## Mg3Cd2ZnSe6 (P3m1)
r2SCAN results
m_e*: 0.17 m₀

## NaAlGeO4 (I-4), with the lattice vectors of NaGaGeO4
r2SCAN results
average distance from each atom to its closest neighbor: 1.846 Å
mean Al-site bond distance (CN = 4): 1.751 Å